When O vacancy (V_O) in an MIM stack of amorphous SiO₂ with TaN(001) electrodes, 4.0 more O atoms/nm² (9.9 Å from the electrode's outer plane at interface 2, in the amorphous SiO2, at a site bonded to 2 Si, 8.0×10¹³ per cm²) is calculated with DFT-r2SCAN (remark: one site in one model; in the electrode's N vacancy, the O ends in a void beside the site; not checked against measurements), the energy to transfer this site's O into an inner interstitial site of the electrode (negative if energetically favourable) is 4.30 eV and the E_scav(O), this site → pre-existing V_N in the electrode (negative = exothermic) is 4.20 eV.